Computed values

Calculations on CaCo5 [P6/mmm] with SCAN (remark: doubtful: it includes the strain energy of another functional's geometry) yield a formation energy of 0.04 eV per atom.

Calculations on CaNiBr6 [R-3] with DFT-LDA yield a formation energy of -1.14 eV per atom.

Calculations on Pb7S6Se [R-3] with PET-MAD-S 1.6 (machine-learned potential) yield a formation energy of -0.70 eV per atom.

With PET-OMat-S (machine-learned potential), we obtain for CsNa2P [R-3m] a formation energy of -0.27 eV per atom.

Calculations on TiCrIrZn [F-43m] with rSCAN (remark: doubtful: it includes the strain energy of another functional's geometry) yield a formation energy of -0.51 eV per atom.

With GGA-PBEsol, we obtain for Zr2Se3 [R-3] a formation energy of -1.41 eV per atom.

With BEEF-vdW, we obtain for Zn3Ge [Immm] (remark: doubtful: it includes the strain energy of another functional's geometry) a formation energy of 0.16 eV per atom.

With r²SCAN, we obtain for V6Pb2O [P-3m1] (remark: doubtful: it includes the strain energy of another functional's geometry) a formation energy of -0.34 eV per atom.

Calculations on Li2SnO3 [Cmc21] with GGA-PBEsol yield a formation energy of -1.84 eV per atom.

With PET-OMat-S (machine-learned potential), we obtain for Ga6AlN2As5 [Cm] a formation energy of -0.24 eV per atom.

Calculations on Mg3ZnSe2Te2 [R3m] with PET-OMat-S (machine-learned potential) yield a formation energy of -0.94 eV per atom.

Calculations on Ba6Zn2GaIn3 [Immm] with PET-OMat-S (machine-learned potential) yield a formation energy of -0.31 eV per atom.

Calculations on In5N3As2 [C2] with GGA-PBEsol yield a formation energy of 0.04 eV per atom.

With r²SCAN, we obtain for Pd6BBi2 [Fm-3m] a formation energy of -0.23 eV per atom.

Calculations on ZnTiO3 [R-3] (R-3 ordering, 38% unlike pairs) with HSE yield a formation energy of -2.54 eV per atom.

Calculations on Fe2TlO3 [Cmcm] with r²SCAN (remark: doubtful: it includes the strain energy of another functional's geometry) yield a formation energy of -1.00 eV per atom.

Calculations on Sn2ZnSSe2 [Cmc21] with PET-MAD-S 1.6 (machine-learned potential) yield a formation energy of -0.56 eV per atom.

With r²SCAN, we obtain for lacunar spinel Nb4GaS8 a formation energy of -1.21 eV per atom.

Calculations on HgSnBi2 [P4/mmm] with RPA@r2SCAN yield a formation energy of 0.14 eV per atom.

With PBEsol+D3, we obtain for CsNa2As [Fm-3m] a formation energy of -0.33 eV per atom.

With RPA@r2SCAN, we obtain for SrHOF [P63mc] a formation energy of -2.74 eV per atom.

Calculations on La3O [P6322] with r²SCAN yield a formation energy of -1.46 eV per atom.

With HSE, we obtain for Ni2RuAl4 [R3m] a formation energy of -0.22 eV per atom.

With HSE, we obtain for InTaP2O8 [C2/m] a formation energy of -2.41 eV per atom.

Calculations on CoAg2AuIn2 [P-4m2] with DFT-LDA (remark: doubtful: it includes the strain energy of another functional's geometry) yield a formation energy of 0.11 eV per atom.

With OFR2, we obtain for Sr2PbH8 [C2/m] (remark: doubtful: it includes the strain energy of another functional's geometry) a formation energy of -0.03 eV per atom.

Calculations on CaZnGe [P63/mmc] with GGA-PBEsol yield a formation energy of -0.55 eV per atom.

Calculations on Mn2Pt3Al [P4mm] with mBEEF (remark: doubtful: it includes the strain energy of another functional's geometry) yield a formation energy of -0.65 eV per atom.

Calculations on Co4RhVS8 [R3m] with r²SCAN (remark: doubtful: it includes the strain energy of another functional's geometry) yield a formation energy of -0.53 eV per atom.

With HSE, we obtain for YAgCuGa [F-43m] (remark: doubtful: it includes the strain energy of another functional's geometry) a formation energy of -0.35 eV per atom.

Calculations on Sc2PdSi2 [C2/m] with MS0 (remark: doubtful: it includes the strain energy of another functional's geometry) yield a formation energy of -0.88 eV per atom.

Calculations on Y2Pt6B [Fm-3m] with r²SCAN yield a formation energy of -1.05 eV per atom.